Calculated properties

* Sn$_2$CSi$_5$ (Cmm2): LDA calculated band gap 0.00 eV